Calculated properties

An In atom (neighbours O at 2.03, 2.09, 2.10, 2.15 and 2.24 Å; nearest metal In at 3.21 Å; 5.12 Å from the defect) at an O vacancy (charge +1; the missing O was bonded to 4 In; nearest metals In at 2.0 Å, In at 2.3 Å, In at 2.6 Å, In at 3.4 Å and In at 3.9 Å) in amorphous In-Ga-O with In:Ga = 3:1 was studied in r2SCAN (remark: not checked against measurements; a learned potential made the glass; it may ionize in a larger cell; this method's Ga and In couplings were 30 to 70% too small in two measured radicals; the isotropic part lacks core polarization; this form is never the stable one in HSE06), where its isotropic hyperfine interaction with the indium-115 nucleus equals 114 MHz, its smallest-magnitude principal value of the ¹¹⁵In hyperfine tensor equals 111 MHz, its ¹¹⁵In HFCC (intermediate-magnitude principal component) equals 112 MHz and its ¹¹⁵In hyperfine coupling tensor principal component (largest in magnitude) equals 118 MHz.